Calculations on a neutral vacancy on the arsenic sublattice (site 2 of 2) in La8As5P [#82] (28-site supercell, all Δμ = 0 relative to the elemental phases) with AM05 (remark: doubtful: it includes the strain energy of another functional's geometry) yield a formation enthalpy of 3.9 eV.
With HISS, we obtain for a (110)-oriented RhCo4Ga5 surface [#123] (slab thickness = 4.1 Å) a magnetic moment per atom of 0.7 Bohr magnetons per atom.